First-principles data

EAM (force field) gives the Al2MoTi3(10-10) surface (space group P-3m1) (slab thickness = 3.9 Å) a surface energy of 1.39 J/m².

r²SCAN predicts that a (001)-oriented film of Al2AuZr (roughly 13 angstroms thick, using the ordered phase's crystallographic axes, outermost aluminum atoms replaced by indium) has a work function of 4.20 eV.